bare Mo(110) versus amorphous Si3N4 with 4.3 NH2 and 4.3 NH per nm², initial uptake of bis(cyclopentadienyl)dihydridomolybdenum after the inhibitor aniline (100 Pa; a full layer wherever it stays), precursor supplied at 10 Pa | transition-state theory on rev-vdW-DF2//r2SCAN+rVV10 (no better than guessing on published processes) (remark: this method missed its lab check on sticking probabilities; first steps on ideal surfaces, not a film's selectivity; one patch of a glass that a learned potential made; the slab has a lower form; this approach missed its lab check on selectivity; uptake on Mo(110) is rough) | log10 of the ratio of the uptake rate on Mo(110) to that on Si3N4 at 150 °C: -1.5 | log10 of the ratio of the uptake rate on Mo(110) to that on Si3N4 at 250 °C: -1.2 | log10 of the ratio of the uptake rate on Mo(110) to that on Si3N4 at 350 °C: -0.9